Computed values

At the revTPSS level, tetragonal CuInO2 in No. 123 (at 12 GPa) shows a DOS within ~0.2 eV of EF of 0.260 states/eV per atom and an avg. Fermi velocity vF of 6.243 10⁵ m/s.

At the r2SCAN+rVV10 level, tetragonal Ba3HfTi2O9 in No. 99 (-3% uniaxial strain along [001]) shows a strain energy Es of 12.01 meV per atom and a tension-positive uniaxial stress of -10.06 GPa.

At the DFT-PBE level, Hf3VO8 in Pmmm (remark: doubtful: it includes the strain energy of another functional's geometry) shows a formation energy from the elements of -3.17 eV/atom.

According to SevenNet-0 (machine-learned potential), rhombohedral PbTi2SnO6 in No. 155 has a formation energy from the elements of -2.28 eV/atom.

At the DFT-HSE06 level, tetragonal Pb2SrZr3O9 in No. 123 shows a theoretical smallest direct gap of 3.999 eV.

At the DFT-PBEsol level, InGaAlAs3 in Imm2 shows a lattice constant a of 4.103 Å, a lattice parameter b of 4.111 Å, a c-axis lattice parameter of 17.43 Å, a calculated density of 4.927 g/cc and an average distance from each atom to its closest neighbor of 2.491 Å.

According to PET-OMAD-S (machine-learned potential), rhombohedral Mg4AlSb in No. 166 has a formation energy from the elements of -0.11 eV/atom.

At the PW91 level, cubic Li3Au in No. 225 shows a lowest zone-centre optic mode frequency (negative when imaginary) of 159.0 cm⁻¹.

At the DFT-r2SCAN level, monoclinic ordered PtPdGe0.5Si1.5 in No. 6 shows a formation energy from the elements of -0.57 eV/atom.

According to DFT-r2SCAN, orthorhombic Au4In7Sb in No. 38 (remark: doubtful) has a DOS within ~0.4 eV of EF of 0.314 states/eV per atom.

According to PET-OMat-S (machine-learned potential), orthorhombic TiCoNi2Si8 in No. 65 has a K0 of 132 GPa.

At the DFT-PBE level, Pb2CuB2O6 in R-3m (at 12 GPa) shows a DOS within ~0.4 eV of EF of 0.199 states/eV per atom, a spin polarisation in the vicinity of the Fermi level of -84.75 % and a highest spin magnetic moment among all atomic sites of 0.679 Bohr magnetons.